Simulation summary

Formula	Symmetry	Case	Theory	Remark	Result	measured
CdZn₂Te₃	#156	As_Te defect (next to 1 Cd and 3 Zn), 16.7% As substitution	SCAN	doubtful	calculated maximum gap around the Fermi energy 0.640 eV	-
BiSbSe3	-	neutral Sb vacancy in a sheet, 35-atom cell	revTPSS	-	calculated maximum gap around the Fermi energy 0.951 eV; calculated HOMO-LUMO gap 0.000 eV	-
Si₂GeN₄	#11	S_N defect (site 2 of 4), 1/16 substitution	DFT (PBEsol)	-	calculated maximum gap around the Fermi energy 2.795 eV; calculated HOMO-LUMO gap 0.000 eV	-
Ga₃PO₇	#160	-	r2SCAN meta-GGA	-	calculated maximum gap around the Fermi energy 4.206 eV; calculated HOMO-LUMO gap 4.206 eV	-
β-trisilicon tetranitride	#176	-	HSE06@PBE	-	calculated maximum gap around the Fermi energy 5.794 eV; calculated HOMO-LUMO gap 5.794 eV	Si3N4 (amorphous): band gap = 5.0 eV (approximate value)
chalcopyrite MgSnAs2	I-42d	-	r2SCAN meta-GGA	-	calculated maximum gap around the Fermi energy 0.942 eV; calculated HOMO-LUMO gap 0.942 eV	-
BiSbSTe₂	-	neutral Va_S defect (next to 2 Bi and 4 Sb) in a sheet, calculated in a cell of 20 atoms	HSE06 hybrid DFT	-	calculated maximum gap around the Fermi energy 0.826 eV; calculated HOMO-LUMO gap 0.543 eV	-
Mg3Zn5S8	Pm	neutral Mg vacancy (site 3 of 3), 32-atom cell	r2SCAN meta-GGA	doubtful: two programs disagree under PBEsol	calculated maximum gap around the Fermi energy 2.263 eV	-
CaCrF4	I4/mcm	neutral F vacancy, 24-atom cell	DFT-LDA	-	calculated maximum gap around the Fermi energy 0.489 eV; calculated HOMO-LUMO gap 0.489 eV	-
SnPtS₂Se₂	#10	-	HSE06@PBE	-	calculated maximum gap around the Fermi energy 0.767 eV; calculated HOMO-LUMO gap 0.767 eV	-
C	Fd-3m	B substituting for C, 1 in 32	r2SCAN meta-GGA	-	calculated maximum gap around the Fermi energy 4.136 eV; calculated HOMO-LUMO gap 0.000 eV	undoped C (diamond II, Fd-3m): band gap = 5.47 eV
Ga4Se3S	P3m1	neutral S vacancy, 32-atom cell	DFT-LDA	-	calculated maximum gap around the Fermi energy 0.371 eV; calculated HOMO-LUMO gap 0.245 eV	-